{"formula": "ordered PbS0.75Se0.25", "sg": "R-3m, no. 166", "xc": "hybrid DFT (HSE06)", "calculated largest energy gap near the Fermi level [eV]": 0.731, "calculated gap between the highest occupied and lowest unoccupied levels [eV]": 0.731}
{"formula": "V2HfSi (110)", "sg": "Fm-3m, no. 225", "case": "thickness t = 8.6 Å", "xc": "DFT-PBE", "remark": "doubtful", "work function Φ [eV]": 2.87}
{"formula": "moncheite (platinum ditelluride)", "case": "(11-20)-oriented surface, thickness t = 8.1 Å", "xc": "DFT (LDA)", "specific surface energy [J/m2]": 1.00}
{"formula": "ordered In0.4Ga0.6As (11-20)", "sg": "R3m, no. 160", "case": "thickness t = 6.2 Å", "xc": "DFT-PBE", "remark": "doubtful: it includes the strain energy of another functional's geometry", "specific surface energy [J/m2]": 0.49}
{"formula": "PdNiGe2 (100)", "sg": "Pmn21, no. 31", "case": "thickness t = 5.3 Å", "xc": "MACE-MPA-0 (machine-learned potential)", "specific surface energy [J/m2]": 1.15}
{"formula": "wurtzite cadmium(II) selenide (10-10)", "case": "thickness t = 3.7 Å", "xc": "WC", "electron affinity (EA) [eV]": 3.61, "observed": "CdSe (hexagonal, P63mc): electron affinity 4.95 eV"}
{"formula": "ScAlIn2O6", "sg": "R3", "case": "Zn substituting for Al, 1 in 4", "xc": "DFT-PBEsol", "total spin moment per cell [Bohr magnetons]": 1, "maximum local spin moment [Bohr magnetons]": 0.113}
{"formula": "Pd5InP", "sg": "P4/mmm, no. 123", "case": "As substituting for P (AsP), 1-in-4 replacement", "xc": "DFT (r2SCAN)", "N(E) within ~0.4 eV of EF [states/eV per atom]": 0.207}